Simulation summary

formula, space group, theory, formation energy [eV per atom]
AgZnInTe3, "Cm, No. 8", r2SCAN+rVV10, -0.38
AgIn3As2Te2, "P-4m2, No. 115", r2SCAN, -0.37